bare W(110), reaction Hf(OtBu)4 → Hf(OtBu)3* + OtBu* (Hf(OtBu)4 = tetrakis(tert-butoxo)hafnium) at a full inhibitor layer of trimethoxy(propyl)silane (bound by Si(nPr)(OMe)3 → SiC5H13O2* + CH2O* + ½ H2; 2.0 per nm²), 1.48 nm² cell, gas at 10 Pa | transition-state theory on rev-vdW-DF2//r²SCAN+rVV10 (remark: not checked against measurements; from a constrained structure, not a true saddle; the inhibitors move aside, over an unknown barrier; with estimated vibrations) | log10 of the rate constant of the reaction from the adsorbed state in s⁻¹ (250 °C) -34.9
amorphous InGaZnO4, In atom (bonded to 5 O and 1 H; to 6 O without the defect; 2.08 Å from the defect) at an O vacancy holding one H (charge -1; as H on metal; the missing O was bonded to 3 In and 1 Zn; nearest metals Zn at 1.5 Å, Zn at 1.7 Å, Zn at 1.8 Å, Zn at 2.4 Å and Zn at 3.2 Å) | LAK on r²SCAN geometries (remark: such values missed their lab check, which had only other elements; a learned potential made the glass; metals trap two of the electrons, and in HSE06 such forms are almost never as stable as charge +1; includes a lasting rearrangement of the glass) | quadrupole coupling C_Q of ¹¹⁵In 142 MHz
amorphous In-Ga-Zn oxide (In:Ga:Zn = 2:1:3), Zn atom (bonded to 5 O; to 4 O without the defect; 3.82 Å from the defect) at an O vacancy (charge 0; the missing O was bonded to 1 In, 1 Ga and 2 Zn; nearest metals Zn at 1.7 Å, In at 1.7 Å, Ga at 2.0 Å, Zn at 2.4 Å and Zn at 3.5 Å) | HSE06 on r²SCAN geometries (remark: such values missed their lab check; a learned potential made the glass; it may ionize in a larger cell; includes a lasting rearrangement of the glass) | quadrupole coupling C_Q of ⁶⁷Zn -23.0 MHz
SiO₂ (amorphous, 4.1 surface OH per nm²), C atom (in C6H20AlN3; bonded to 3 H and N; C-N 1.49 Å; one of 4 alike) of reacted Al(NMe2)3 (turned into C6H20AlN3 (with H2 from the slab, on O)), θ = 0.69 nm⁻² | HSE06 ΔSCF on r²SCAN+rVV10 geometries (remark: its lab check passed, but had no case like this; one small patch, and a learned potential made the glass; the surface is metastable, as it has a lower form; other products may be lower) | core-level C 1s binding energy (from the vacuum level of the adsorbate-free surface, calibrated to one measured line) 291.91 eV
β-Si₃N₄(0001) with surface densities of 6.0 nm⁻² for NH₂ and 6.0 nm⁻² for NH, band of the scissor of CH2 bonded to C and N (mixed with the antisymmetric deformation of CH3 bonded to N; 2 modes per cell) at the reacting site after the step N-H* + Hf(NEtMe)4 → N-Hf(NEtMe)3* + HNEtMe, 1.5 nm² supercell | rev-vdW-DF2 (remark: such values missed their lab check in r2SCAN+rVV10; the product may have lower forms) | harmonic wavenumber (intensity-weighted mean) 1414 cm-1
a free-standing (100) film of 6 cation layers cut from brookite (Pbca) TiO2, indexed on a 9.2 × 5.4 × 5.1 Å cell, with 4 H2O taken up on each face per 28 Å² cell | one-shot HSE06 on r²SCAN+rVV10 orbitals and geometries (remark: not checked against measurements; some molecules are loosely bound and turn easily; sensitive to the arrangement of H; one-shot gaps come out too wide in this compound; the k-mesh can miss a band edge) | electron affinity (from the bulk band edge, mean of both faces) 3.08 eV
MoOBr on Si-terminated tetragonal MoSi₂(112) with 12.1 preadsorbed O atoms per nm², 1.24 nm² surface supercell | rev-vdW-DF2 (remark: this method missed its lab check on clean surfaces; the surface itself rearranges; the layer rearranges into a higher form than its reference, and a lower one may exist; the layer has a lower arrangement that the search missed; may include a further rebuilding of the surface) | adsorption energy (negative if bound) -4.01 eV | change in adsorption energy from the clean surface (positive if weaker) 1.77 eV
bare α-Al2O3(0001), surface O atom (bonded to 2 Al, and to Si of the adsorbate; 0.2 Å above the adsorbate-free surface's top heavy atom; one of 3 alike) beside reacted SiH2I2 (split into SiH (on O), H (on Al) and 2 × I (on Al)), coverage 0.73 per nm² | r²SCAN+rVV10 (remark: other products may be lower) | shortest bond length O-Al 1.86 Å | longest bond length O-Al 1.89 Å | bond length O-Si (to the adsorbate) 1.65 Å
fluorine substituting for oxygen in amorphous indium zinc oxide with In:Zn = 2:1, O site originally coordinated by three In atoms at 2.05, 2.11 and 2.13 Å | DD-PBE0 (remark: a learned potential made the glass; not checked against measurements; one site in one model) | reaction energy of filling the O vacancy (negative if favourable) (from ½F2, charge 0 when empty and +1 when filled, Fermi level at the conduction band minimum) -4.12 eV | reaction energy of filling the O vacancy (negative if favourable) (from ½F2, charge +2 when empty and +1 when filled, Fermi level at the conduction band minimum) -4.36 eV
isolated neutral Mo–Pt atom pair, head-on impact, CM-frame energies, lowest electronic state obtained | scalar-relativistic MP2 (remark: not checked against measurements; lacks spin-orbit coupling, which matters here) | distance of closest approach (at 30 eV) 1.407 Å | distance of closest approach (at 100 eV) 1.178 Å
NCCN* → CCN* + N* on Ir(211) | RPBE//rev-vdW-DF2 (remark: not checked against measurements) | reaction energy (each species adsorbed separately) -0.79 eV
NiSi2, (112) surface, fluorite structure, unreconstructed, terrace ending in a whole Si-Ni-Si layer, vicinal to (111), second lowest-energy edge termination in PBEsol at midway chemical potentials, whose least coordinated atom is Si with 5 neighbours, with 1 more Si atom per period than the crystal and its terraces would have | LDA on rescaled PBEsol geometries (remark: not checked against measurements) | surface energy (chemical potentials midway between the pure elements' limits) 1.65 J/m²
Zn/Zr co-substituted wurtzite AlN with cation-site fractions of 16.7% Zn and 16.7% Zr, (0001) film, +1% epitaxial strain, one Al₃₂Zn₈Zr₈N₄₈ SQS supercell | DFT-PBEsol (remark: the same calculation in r2SCAN+rVV10 missed its lab check) | electromechanical coupling kt² 17.6 %
polar o-ZrO₂ with 6.25% of the cations replaced by Ga and 1.56% of the O sites left vacant as compensation, (001) film, +1% epitaxial strain, one Zr₃₀Ga₂O₆₃ SQS supercell | DFT-PBEsol (remark: not checked against measurements) | lattice constant a 5.300 Å | lattice constant b 5.091 Å | lattice constant c 5.037 Å
SiCl₂_ads on rhodium (211) | detailed balance with unit sticking on r²SCAN+rVV10//rev-vdW-DF2 (remark: the same calculation in rev-vdW-DF2 missed its lab check on binding energies; some starts fell apart, so it may be short-lived; the slab's lower magnetic state isn't used) | log10 of the desorption rate constant in s⁻¹ (200 °C) -30.2 | log10 of the desorption rate constant in s⁻¹ (300 °C) -22.0 | log10 of the desorption rate constant in s⁻¹ (400 °C) -16.3
the reaction N(CH3)2* + N2H4* → HN(CH3)2* + NH2NH* on N-terminated ε-TaN(10-11) | optB88-vdW//rev-vdW-DF2 (remark: not checked against measurements) | reaction energy (each species adsorbed separately) -0.58 eV